DFT results

crystal & symmetry & functional & remark & result \\
\hline
rhombohedral SnZnSSe & R3m, rhombohedral & GGA-PBEsol & without LO-TO splitting & ω$_{max}$(Γ) 318 cm-1 \\
trigonal GaAl$_2$P$_3$ & P3m1, trigonal & r²SCAN & - & Debye temperature derived from elastic moduli 518.2 K \\